gaseous FeCpEt(CO)2, name: dicarbonyl(cyclopentadienyl)(ethyl)iron; ωB97M-V//ωB97X-D3(BJ); weight of Fe-centered 3d orbitals in the vertical-ionization hole orbital: 82 %; weight of C-centered 2p orbitals in the vertical-ionization hole orbital: 11 %; weight of O-centered 2p orbitals in the vertical-ionization hole orbital: 4 %; root-mean-square (RMS) radius of the orbital from which the electron is removed in vertical ionization: 1.2 Å